Calculated properties

At the the study of doping limits (r²SCAN, against HSE06's band edges) level, Be8S5Se3 (No. 81) shows an n-type doping limit (E_CBM − EF) of 0.14 eV.

At the r2SCAN meta-GGA level, Ni3W7O20 (Cmmm) shows a maximum local magnetic moment of 1.55 Bohr magnetons, a saturation magnetisation μ_0M_s of 0.00 T and an E(lowest non-FM order) − E(FM) of -15 meV per magnetic atom.

At the r2SCAN meta-GGA level, a hydrogen interstitial defect in ReTa3 (No. 71) shows a binding energy of a single interstitial H atom of 0.07 eV, a change in cell volume induced by one extra hydrogen atom of 2.9 Å³ and a total magnetic moment of the cell with one extra H atom relative to the pristine cell of 0.00 Bohr magnetons.

According to RPBE, the (010) surface of Zn3RuW4O16 (P2/c) has a ΔE_CO* (RPBE) of -2.33 eV, a ΔE_H2O* (RPBE) of -0.83 eV and a DFT-RPBE adsorption energy of CO relative to that of H2O of -1.50 eV.

At the r2SCAN meta-GGA level, ScCo2As (Fm-3m) shows a crystal density of 7.54 g/cm^3, a formation energy ΔEcp relative to the most competing phases of 397 meV atom⁻¹, an E_coh per atom of 4.49 eV per atom and an electronic DOS g(EF) of 0.13 per eV per atom.

At the HSE06 hybrid DFT level, AuCa3I5 (No. 164) shows a calculated direct band gap of 2.11 eV and a calculated band gap including spin-orbit coupling of 0.94 eV.

According to r2SCAN meta-GGA, a neutral manganese-site vacancy in La3MnSi5 (No. 189) has a change in net spin moment caused by a single vacancy of -2.95 Bohr magnetons.

According to r2SCAN meta-GGA, the Co6Ge6Ti(20-21) surface (No. 191) has a γ_surf of 1.6 J/m2.

At the r²SCAN+rVV10 level, AsCaNi (No. 109) shows a shear modulus μ of 45 GPa and a Young's modulus of 115 GPa.

According to r2SCAN meta-GGA, As4CdHgSi2 (No. 7) has a crystal density of 5.77 g/cm^3, a formation energy ΔEcp relative to the most competing phases of 24 meV atom⁻¹ and an E_coh per atom of 2.91 eV per atom.

According to r2SCAN meta-GGA, Al4C3Fe12 (No. 229) (remark: the magnetic order is undecided) has a maximum local magnetic moment of 2.38 Bohr magnetons, a saturation magnetisation μ_0M_s of 0.07 T, a magnitude of the spin polarization at the Fermi level of 15 % and an E(lowest non-FM order) − E(FM) of -19 meV per magnetic atom.

At the r2SCAN meta-GGA level, As2Mg3Mo6Se6 (No. 148) shows an enthalpy of formation of -0.7 eV per atom.